Calculated properties

Sb for Si in plane 4 (site 1, with 4 Si as neighbours) at a contact of amorphous Pt0.50Si0.50 on Si, sample 1; DFT (r2SCAN); dopant-induced volume change 7.93 Å3; remaining energy difference once the dopant is removed 0.00061 eV; absolute residual volume change after dopant removal 0.21 Å3
C-doped Cu Σ13(320) GB (interstitial site 2); DFT (r2SCAN); excess free volume 0.418 Å; area-specific resistance (ASR) 0.643 fΩ m²
insertion reaction of GaCl with the H3CH2Si–OH σ bond; CCSD(T) (PySCF, basis: cc-pV(T+d)Z); well depth of the reactant complex 31.66 kJ/mol
Σ27(115) grain boundary in Rh with substitutional S at the loose site; PET-MAD (a learned potential); grain boundary segregation energy per defect -0.64 eV; interfacial energy of the grain boundary 0.71 J/m²; excess free volume 1.19 Å
sulfur interstitial at site 1 (1 Ti, 3 Ge and 2 Si neighbours) in an amorphous Ti0.50(Si,Ge)0.50 contact layer on Si0.5Ge0.5 (sample 3); a tunnelling model on HSE06 with spin–orbit coupling; log10 of the specific contact resistance in Ω cm² -8.69
a (10-11) grain boundary in Ru with C for its roomy atom, in a 2-fold cell; r2SCAN (our DFT code, on a learned potential's structure); area-specific resistance (ASR) 0.742 fΩ m²
oxygen on a monolayer of Tc on Ru(0001) at +2% strain; HSE06 (our DFT code, cutoff ev: 600, free layers: 2, k points: 12, layers: 4); differential O adsorption energy from 1/2 to 1 ML -2.94 eV
S for Si in plane 2 (site 3, with 3 Ti and 3 Si as neighbours) at a contact of amorphous Ti0.50Si0.50 on Si, sample 11; HSE06 with spin–orbit coupling; energy of segregation from the bulk -2.38 eV; electron Schottky barrier shift ΔφBn -0.021 eV
P for Si in plane 3 (site 1, with 4 Si as neighbours) at a contact of amorphous Ti0.33Si0.67 on Si, sample 2; DFT (r2SCAN); dopant-induced volume change 0.793 Å3; remaining energy difference once the dopant is removed 0.0020 eV; absolute residual volume change after dopant removal 0.63 Å3
P hopping along Si³⁺-NH(for O)-Si³⁺ at a Si(110)/SiO2 interface, model G (across 4: Si-O-Si 125°); PET-MAD (a learned potential); formation energy with respect to the atom in crystalline silicon 4.86 eV
a Σ11(113) grain boundary in Rh with P for its roomy atom; LDA (VASP, on a learned potential's structure, mesh ang: 32); grain boundary segregation energy per defect -0.81 eV; interfacial energy of the grain boundary -0.53 J/m²
C_Si defect coordinated to 1 Ti and 4 Si at site 1 in plane 1 of Si/a-Ti0.50Si0.50 junction sample 4; HSE06 with spin–orbit coupling; energy of segregation from the bulk -0.56 eV; electron Schottky barrier shift ΔφBn 0.138 eV
Sb substituting for Si in the amorphous Ti0.50(Si,Ge)0.50 film of a contact to Si0.5Ge0.5 (sample 2, site 3, 7 Ti and 2 Si neighbors); DFT (r2SCAN); dopant-induced volume change 8.14 Å3; remaining energy difference once the dopant is removed 0.00094 eV; absolute residual volume change after dopant removal 0.39 Å3
a (11-24) grain boundary in Ru with S in hole 2; DFT (r2SCAN); grain boundary segregation energy per defect -1.99 eV; interfacial energy of the grain boundary 0.95 J/m²; excess free volume 0.715 Å; area-specific resistance (ASR) 0.832 fΩ m²
oxygen adlayer on a Co(0001) slab strained by -2.5%; the mean of r2SCAN and BEEF-vdW; O adatom adsorption energy (1/4 ML) -2.46 eV; differential O adsorption energy from 1/4 to 1/2 ML -1.47 eV; differential O adsorption energy from 1/2 to 1 ML -0.52 eV; energy of interchanging the first and second layers of the O-covered surface 0.00 eV atom⁻¹
oxygen on a monolayer of Pt on Ir(111) at +2.7% strain; the mean of r2SCAN and BEEF-vdW; O adatom adsorption energy (1/4 ML) -0.84 eV; differential O adsorption energy from 1/4 to 1/2 ML -0.42 eV; energy of interchanging the first and second layers of the O-covered surface -0.030 eV atom⁻¹
Se for Ge in plane 4 (site 3, with 1 Ge and 3 Si as neighbours) at a contact of amorphous Ti0.50(Si,Ge)0.50 on Si0.5Ge0.5, sample 4; DFT (r2SCAN); dopant-induced volume change 7.92 Å3; remaining energy difference once the dopant is removed 0.00020 eV; absolute residual volume change after dopant removal 1.1 Å3
B_i in the a-Ti0.33(Si,Ge)0.67 layer of a contact to Si0.5Ge0.5 (site 2, coordination shell of 1 Ti, sample #4); HSE06 with spin–orbit coupling; energy of segregation from the bulk -0.27 eV; electron Schottky barrier shift ΔφBn 0.04 eV
chemisorbed oxygen on Rh/Nb(110) capped with one monolayer of Nb (-2% strain); r2SCAN (VASP, free layers: 2, k points: 12, layers: 4); O adatom adsorption energy (1/4 ML) -5.25 eV; differential O adsorption energy from 1/4 to 1/2 ML -4.81 eV
Σ7(123) grain boundary in Rh with O at interstitial site 2; HSE06 (our DFT code, on a learned potential's structure, coarse mesh); grain boundary segregation energy per defect -0.47 eV
ruthenium (10-12) grain boundary containing interstitial sulfur (site 1) and interstitial oxygen (site 3); r2SCAN (our DFT code, on a learned potential's structure, cutoff ev: 500, lead ang: 30, mesh ang: 28, transmission mesh ang: 130); area-specific resistance (ASR) 0.92 fΩ m²
O2 on bare Pd_ML/Ru(0001); the mean of r2SCAN and BEEF-vdW; O2 dissociation activation energy Ea 0.62 eV; energy change on dissociative chemisorption of O2 -1.09 eV; work function of the surface before the arrival of O2 5.12 eV
O2/Ru(0001) (strain ε = +2%, θO = 1/4 ML); the mean of r2SCAN and BEEF-vdW; O2 dissociation activation energy Ea 0.00 eV; energy change on dissociative chemisorption of O2 -4.35 eV; work function of the surface before the arrival of O2 5.27 eV
oxygen adlayer on a Pd(111) slab strained by -3%; r2SCAN (our DFT code, k points: 12); O adatom adsorption energy (1/4 ML) -1.22 eV; differential O adsorption energy from 1/4 to 1/2 ML -0.44 eV
O adsorbed on monolayer Cu on Rh/Ru(0001) under +3% strain; the mean of r2SCAN and BEEF-vdW; O adatom adsorption energy (1/4 ML) -1.84 eV; differential O adsorption energy from 1/4 to 1/2 ML -0.96 eV; differential O adsorption energy from 1/2 to 1 ML 0.33 eV; energy of interchanging the first and second layers of the O-covered surface 0.26 eV atom⁻¹
Sn-for-Ge substitution at site 4 in plane 2 of the a-Ti0.33(Si,Ge)0.67-on-Si0.5Ge0.5 contact (coordination 1 Ti + 3 Ge + 1 Si, sample 4); DFT (r2SCAN); dopant-induced volume change 6.19 Å3; remaining energy difference once the dopant is removed 0.00044 eV; absolute residual volume change after dopant removal 0.24 Å3
O/Os(0001) system after a total O2 exposure of 30 L at T = 200 K; kinetic Monte Carlo on the mean of r2SCAN and BEEF-vdW; atomic oxygen coverage Θ 0.68 ML
S hopping along Si²⁺-O-Si²⁺ at a Si(001)/SiO2 interface, model B (across 15: Si-O-Si 143°); hybrid DFT (HSE06); migration energy barrier 0.8 eV
oxygen on a monolayer of Mo on W(110), after 1000 L of O2 at 250 K; kinetic Monte Carlo on BEEF-vdW (VASP); atomic oxygen coverage Θ 1 ML
B_Si at the a-Ti0.50Si0.50/Si contact (plane 3, site 1, 4 Si neighbours, wide sample 1); DFT (r2SCAN); dopant-induced volume change -10.0 Å3; remaining energy difference once the dopant is removed 0.00035 eV; absolute residual volume change after dopant removal 0.39 Å3
Cu Σ27(115) GB with O segregated to interstitial position 1; r2SCAN (our DFT code, on a learned potential's structure, mesh ang: 32); grain boundary segregation energy per defect -0.91 eV; interfacial energy of the grain boundary -0.0800 J/m²
a Σ3(112) grain boundary in W with Cl in hole 1; r2SCAN (CP2K, on a learned potential's structure, mesh ang: 28, transmission mesh ang: 130); area-specific resistance (ASR) 1.845 fΩ m²